{"formula": "Ag6TeO6", "sg": "R-3", "xc": "MACE-MPA-0 (machine-learned potential)", "lowest optical phonon frequency at Γ (imaginary shown as negative) [cm-1]": 37.57}
{"formula": "Fe2Pt2PdNi", "sg": "Cm", "xc": "EAM (force field)", "lowest optical phonon frequency at Γ (imaginary shown as negative) [cm-1]": 73.20}
{"formula": "ordered In0.8Ga0.2As0.8Sb0.2", "sg": "Imm2", "xc": "SevenNet-l3i5 (machine-learned potential)", "lowest optical phonon frequency at Γ (imaginary shown as negative) [cm-1]": 34.15}
{"formula": "Ta4Ru5Zn", "sg": "P4/mmm", "xc": "DFT (PBEsol)", "lowest optical phonon frequency at Γ (imaginary shown as negative) [cm-1]": 54.32}
{"formula": "Ni2CuAl", "sg": "Pmmm", "xc": "optPBE-vdW", "lowest optical phonon frequency at Γ (imaginary shown as negative) [cm-1]": 163.2}
{"formula": "TaNiSi", "sg": "R-3m", "xc": "MACE-MPA-0 (machine-learned potential)", "lowest optical phonon frequency at Γ (imaginary shown as negative) [cm-1]": 72.67}
{"formula": "RhGaSe3", "sg": "P21/m", "xc": "rVV10", "lowest optical phonon frequency at Γ (imaginary shown as negative) [cm-1]": 31.17}
{"formula": "Ga3NPSb", "sg": "Imm2", "xc": "PET-MAD-S 1.6 (machine-learned potential)", "lowest optical phonon frequency at Γ (imaginary shown as negative) [cm-1]": 58.64}
{"formula": "ordered ZnSe0.2Te0.8", "sg": "Cm", "xc": "PET-MAD-S 1.6 (machine-learned potential)", "lowest optical phonon frequency at Γ (imaginary shown as negative) [cm-1]": 53.38}
{"formula": "Ir4InSe8", "sg": "F-43m", "xc": "PET-MAD-S 1.6 (machine-learned potential)", "lowest optical phonon frequency at Γ (imaginary shown as negative) [cm-1]": 70.92}
{"formula": "Pd4Cu3Al2", "sg": "P-3m1", "xc": "PET-OMat-S (machine-learned potential)", "lowest optical phonon frequency at Γ (imaginary shown as negative) [cm-1]": 80.17}
{"formula": "Pt2NiAgAl6", "sg": "P3m1", "xc": "PET-OMat-S (machine-learned potential)", "lowest optical phonon frequency at Γ (imaginary shown as negative) [cm-1]": 67.36}
{"formula": "W2Pt3Pd", "sg": "Pmm2", "xc": "DFT (PBEsol)", "lowest optical phonon frequency at Γ (imaginary shown as negative) [cm-1]": 79.55}
{"formula": "PdNi5", "sg": "P-62m", "xc": "DFT (PBEsol)", "lowest optical phonon frequency at Γ (imaginary shown as negative) [cm-1]": 130.7}
{"formula": "Zr2Ti4MoN7", "sg": "C2/m", "xc": "PET-MAD-S 1.6 (machine-learned potential)", "lowest optical phonon frequency at Γ (imaginary shown as negative) [cm-1]": -204.5}
{"formula": "CoPd3Ni3", "sg": "Imm2", "xc": "DFT (PBEsol)", "lowest optical phonon frequency at Γ (imaginary shown as negative) [cm-1]": 76.79}